DFT results

[r²SCAN] Sc4FeGa (P-1): EFG Vzz (Fe) = -4.36 ×10²¹ V/m², quadrupole asymmetry parameter for iron = 0.38, EFG Vzz (Ga) = 7.73 ×10²¹ V/m², quadrupole asymmetry parameter for gallium = 0.24, size of the Ga NMR quadrupolar coupling CQ = 31.9 MHz, highest nuclear quadrupole resonance frequency of gallium = 16.1 MHz
[r²SCAN] Ni2TaB4 (Immm): EFG Vzz (Ta) = -11.5 ×10²¹ V/m², quadrupole asymmetry parameter for tantalum = 0.24, size of the Ta NMR quadrupolar coupling CQ = 879 MHz, highest nuclear quadrupole resonance frequency of tantalum = 187 MHz, EFG Vzz (Ni) = -3.61 ×10²¹ V/m², quadrupole asymmetry parameter for nickel = 0.64